Computed values

cleavage of the Y–O bond by H3PO4 in water for the Y(OH)F(H2O)-OY(OH)2(H2O) cluster model of Y2O3, +3 explicit H₂O, c(etchant) = 1 mol/L, metal first coordinates the entering group, alternative to the most favorable path found
functional: ωB97M-V/SMD//B3LYP-D4
remark: this method missed its lab check; rough, as a constrained structure stands in for a saddle; the metal has fewer neighbors than in many solids, so may react far more easily than its film; the metal may hold too few waters; ωB97M-V's barriers on metals are below measured ones; forms with a further bridge, which can be much lower, were left out
Gibbs energy barrier at 25 °C (largest rise from the reactants or any minimum reached first): 39.3 kJ/mol

wurtzite AlN with Be on 8.33% of the cation sites and O on 8.33% of the anion sites, zero stress, one Al44Be4N44O4 special quasirandom structure (SQS), single-domain
functional: PBEsol
remark: not checked against measurements
piezoelectric constant e33: 1.71 C/m²
piezoelectric constant e31: -0.36 C/m²
piezoelectric constant e15: -0.25 C/m²
piezoelectric constant e31,f of a clamped film: -0.83 C/m²

IGZO (P2/m), hydrogen–vacancy defect pair (H(i)–V(In)), Ga and Zn ordered in rows, charge -1, spin 1/2, on the In site with 6 O at a mean 2.19 Å, about Cs symmetry, nucleus: H with 1 O at 0.97 Å, part of the defect, 3.57 Å from the atom with the most spin
functional: PBEsol on HSE06 geometries
isotropic ¹H hyperfine coupling a: -0.02 MHz
axial ¹H hyperfine coupling b (A∥ = a + 2b): 1.10 MHz
net spin on the atom (in its Voronoi cell): -0.001 electrons

In-doped wurtzite Al0.75Sc0.25N with In on 8.33% of cation sites, zero stress, one Al32Sc12In4N48 special quasirandom structure (SQS), single-domain
functional: r2SCAN
remark: not checked against measurements
piezoelectric constant e33: 1.99 C/m²
piezoelectric constant e31: -0.66 C/m²
piezoelectric constant e15: -0.28 C/m²
piezoelectric constant e31,f of a clamped film: -1.64 C/m²

W(110) slab with a single N-for-W substitution at 2.2 Å depth, N shifts off the site during geometry optimization
functional: rev-vdW-DF2
remark: this method missed its lab check on pure metals
substitution energy (N taken from gaseous NH3 minus 3/2 H2, W returned to solid W): 2.51 eV
segregation energy (from the like site 4.4 Å deep, negative if this site is favored): -0.31 eV

gas-phase dissociation Al(vinyl)Cl2⁺ → Al(vinyl)Cl⁺ + Cl
functional: ωB97M-V//ωB97X-D3(BJ)
remark: not checked against measurements
dissociation energy at 0 K: 2.26 eV

HfO2 on SiO2 on Si(110), Si dangling bond (backed by three Si, a centre of the Pb family) near the interface, 0.8 Å inside the Si from interface 1, where its top (110) surface meets SiO2
functional: r2SCAN
remark: one site in one model; one charge is only metastable; the same calculation in HSE06 failed its lab check
transition level above valence band of Si (+1/0): -0.04 eV

wurtzite AlN with Hf on 8.33% of the cation sites and C on 8.33% of the anion sites, stress-free, one quasi-random Al44Hf4C4N44 cell, single domain
functional: r2SCAN
remark: not checked against measurements
elastic constant C11: 377 GPa
elastic constant C12: 150 GPa
elastic constant C13: 108 GPa
elastic constant C33: 339 GPa
elastic constant C44: 124 GPa

F-terminated amorphous Al2O3 (7.2 F nm⁻²), reaction MoO2Cl2 → MoO2Cl* + Cl* at a full inhibitor layer of aniline (bound by aniline → aniline*; 0.9 per nm²), 1.11 nm² supercell, gas pressure 10 Pa
functional: transition-state theory on rev-vdW-DF2//r²SCAN+rVV10
remark: not checked against measurements; from a constrained structure, not a true saddle; in the adsorbed product the ligand only bridges to the surface; one patch of a glass that a learned potential made; the constraint may raise the top; the product can fall back, so it assumes a further step that takes 1 s; the slab has a lower form; with estimated vibrations
log10 of the net rate per site in s⁻¹, ignoring competing reactions (250 °C): -10.0
log10 of the net rate per site in s⁻¹, ignoring competing reactions (400 °C): -10.8
log10 of the net rate per site in s⁻¹, ignoring competing reactions (550 °C): -11.2

cleavage of the Mo–O bond by HF in water for the MoO2(OH)-OMoO2OH cluster model of MoO3, 3 additional explicit water molecules, 1 M etchant, pathway in which the metal first binds the incoming group
functional: ωB97M-V/SMD//B3LYP-D4
remark: this method missed its lab check; the metal has fewer neighbors than in many solids, so may react far more easily than its film; the metal may hold too few waters; ωB97M-V's barriers on metals are below measured ones; forms with a further bridge, which can be much lower, were left out
Gibbs energy barrier at 25 °C (largest rise from the reactants or any minimum reached first): 67.0 kJ/mol
log10 of the Eyring rate per bond in s⁻¹ (25 °C, 1 mol/L of etchant): 1.1

monoclinic hafnium oxide (P21/c), vacancy–zirconium defect pair (V(O)–Zr(Hf)), O site, CN = 4 (Hf), d_avg = 2.20 Å, M = 1 μB (q = +1), 0 μB (q = 0), metastable at q = +1
functional: r2SCAN
remark: such barriers missed their lab check, and real ones can be far lower
classical capture barrier from the configuration-coordinate curves (electron capture at charge +1): 0.18 eV
Marcus capture barrier (electron capture at charge +1): 0.16 eV

niobium (Im-3m), freestanding [100]-oriented nanowire, 1.06 nm in diameter,, 16 atoms per period
functional: r2SCAN
remark: magnetic here, unlike the bulk, perhaps spuriously; another spin state competes
largest atomic magnetic moment: 0.09 μB
lowest atomic magnetic moment (negative if opposed to the largest): -0.04 μB
net sum of the atomic magnetic moments (per 16-atom cell): 0.56 μB